Simulation summary

Crystal, Symmetry, Case, Theory, Remark, Result
WC-type MoP, -, -, HSE06, doubtful: it includes the strain energy of another functional's geometry, enthalpy of formation -0.7 eV/atom
CdMg2Zn2STe4, "Cm, no. 8", -, MACE-MPA-0 (machine-learned potential), -, aggregate shear-wave velocity VS 1.919 km s⁻¹; Debye temperature ΘD from the average sound velocity 204.3 K
InGa2BSb4, "Pm, no. 6", (001) plane strained biaxially by +2%, PBEsol, -, lowest zone-center optical phonon frequency (negative if imaginary) 33.67 cm^-1
RbCa2Cl5, "Immm, no. 71", -, PET-OMAD-S (machine-learned potential), -, volume per atom 26 A^3/atom